First-principles data

Calculations on CoMnO₃ in R-3 (uniaxially strained by +1.5% along [0001]) with DFT (PBEsol) yield an average DOS within approximately ±0.2 eV of the Fermi level of 0.562 states/eV per atom, a maximum spin magnetic moment on a single atom of 2.536 μ_B, an E_strain of 1.263 meV/atom and a uniaxial normal stress (compression negative) of 3.255 GPa.

Calculations on B₃PAs₂ in Imm2 (+2.4% (100) biaxial strain) with DFT (PBEsol) yield a softest optical mode frequency at q = 0 (negative if unstable) of 179.2 cm^-1.